PBEsol run on silver(II) fluoride (AgF2) in I4/mcm, tetragonal, (100) surface, 8.3 Å thin film finished: ionization energy = 7.36 eV
r2SCAN run on Pb4SnS5 (110) in I4/m, tetragonal, 13.1 Å thin film finished: ionization energy = 4.53 eV
HSEsol run on Hf3S3Se2Te, neutral S on the Se site (S_Se) in a sheet, cell size N_atoms = 36 (remark: doubtful) finished: ionization energy = 6.10 eV
r2SCAN+rVV10 run on Ag2GaBO4 (100) in I-4, tetragonal, 9.7 Å thin film finished: ionization energy = 5.72 eV